Within DFT-r2SCAN, Ce-substituted HfO₂ (monoclinic, P21/c) with a Ce cation fraction of 6.25% (film constrained in plane to the (001) net of the polar phase, biaxially strained by -3%, own lowest-energy orientation, alloy modeled by one Hf₃₀Ce₂O₆₄ SQS) (remark: not checked against measurements) is found to have a shortest edge of the pseudocubic cell of 4.906 Å, a middle edge of the pseudocubic cell of 5.110 Å and a longest edge of the pseudocubic cell of 5.452 Å.
Within DFT-r2SCAN, an O atom (neighbours Ga at 1.86 Å (which has 3 O), Zn at 2.01 Å (5 O), Zn at 2.05 Å (4 O), Zn at 2.20 Å (4 O); 1.71 Å from the defect) at an O vacancy holding one H (charge 0; as H on metal; the missing O was bonded to 1 Ga and 3 Zn; nearest metals Zn at 1.5 Å, Ga at 2.1 Å, Zn at 2.6 Å, Zn at 3.1 Å and Ga at 3.2 Å) in amorphous In-Ga-Zn oxide (In:Ga:Zn = 1:3:6) (remark: a learned potential made the glass; this form is never the stable one in HSE06) is found to have a net s spin on the atom (in its PAW sphere) of 0.004 electrons and a net p spin on the atom (in its PAW sphere) of 0.084 electrons.
LaPd (Cmcm, no. 63) was studied in r²SCAN with spin–orbit coupling + Boltzmann transport (remark: the same calculation in r2SCAN missed its lab check), where its phonon-limited resistivity at 295 K (along a) equals 24.0 μΩ cm, its phonon-limited resistivity at 295 K (along b) equals 31.4 μΩ cm, its phonon-limited resistivity at 295 K (along c) equals 17.6 μΩ cm and its phonon-limited resistivity at 295 K (averaged over directions) equals 23.0 μΩ cm.
an isolated neutral Kr–I atom pair (interaction energy as a fraction of the bare internuclear repulsion, lowest state identified) was studied in scalar-relativistic r²SCAN (remark: not checked against measurements), where its screening function (3.5 Å apart) equals -3.54e-06.
Interstitial copper (Cuᵢ) in zincblende InP (ground-state configuration along the migration path) was studied in DFT-r2SCAN (remark: this method missed its lab check), where its lowest principal value of the elastic dipole (positive if it expands the crystal) (charge +1, Fermi level at the valence band top) equals 3.3 eV, its middle principal value of the elastic dipole (positive if it expands the crystal) (charge +1, Fermi level at the valence band top) equals 3.3 eV and its highest principal value of the elastic dipole (positive if it expands the crystal) (charge +1, Fermi level at the valence band top) equals 5.1 eV.
Within DFT-HSE06, Zr3Cu2Zn (Fd-3m) (r2SCAN structure) is found to have a product ρλ of resistivity and mean free path (constant mean free path) of 18.1 ×10⁻¹⁶ Ω m².
Within DFT-r2SCAN, an O atom (bonded to 3 In and 1 Ga; 3.95 Å from the defect) at an O vacancy (charge 0; the missing O was bonded to 3 In and 1 Ga; nearest metals In at 1.4 Å, Ga at 2.1 Å, In at 2.3 Å, In at 2.6 Å and Zn at 3.3 Å) in amorphous In-Ga-Zn oxide (In:Ga:Zn = 3:2:1) (remark: such values missed their lab check; a learned potential made the glass; it may ionize in a larger cell) is found to have a quadrupole coupling C_Q of ¹⁷O of 1.92 MHz and a field-gradient asymmetry η of 0.46.
Interstitial ruthenium (Ruᵢ) in m-HfO₂ (net magnetization 1 μB (q = +1), 0 μB (q = 0)) was studied in DFT-HSE06 (remark: such barriers missed their lab check, and real ones can be far lower), where its classical capture barrier from the configuration-coordinate curves (electron capture at charge +1) equals 0.25 eV and its Marcus capture barrier (electron capture at charge +1) equals 0.23 eV.
Within DFT-r2SCAN, B at the Σ7 (0001) twist grain boundary in hcp Ru (interstitial, 2.26 solute atoms per nm²) (remark: the solute changed the boundary's structure) is found to have a shortest B-Ru distance of 2.08 Å, a Bader charge of the B solute of -0.09 e and an expansion normal to the boundary, relative to the clean one of 0.12 Å.
Gd-substituted wurtzite Al₀.₈₃Sc₀.₁₇N (4.17% cation-site substitution) (unstressed, one Al₃₈Sc₈Gd₂N₄₈ SQS, uniform polarity inversion across the flat-layer hexagonal state) was studied in r²SCAN+rVV10 (remark: 4f levels left out), where its volume per cation site (at the transition state) equals 21.32 Å³, its c/a ratio (at the transition state) equals 1.266 and its calculated band gap (at the transition state) equals 2.4 eV.
Within rev-vdW-DF2//r²SCAN+rVV10, the reaction PH2* → PH* + H* (decomposition of an adsorbed fragment; the group's H moves to a surface Si atom that is two bonds from its site, and its P atom bonds to a surface Si atom that is two bonds from its site) at the two atoms of one dimer (Ge-PH2 and Ge-H) on otherwise bare Si(001)-(2×1) (A = 2.36 nm² per surface cell) (remark: r2SCAN+rVV10 missed its lab check on barriers; a bare dimer is flat rather than buckled in some state) is found to have an activation barrier of 0.98 eV and a reverse barrier of 1.17 eV.
Within RPBE//rev-vdW-DF2, the reaction SiI* + H* → HI* + Si* on Si-terminated NbSi2(10-12) (remark: not checked against measurements; a pose with a barely broken bond is lower) is found to have a reaction energy (each species adsorbed separately) of 1.48 eV.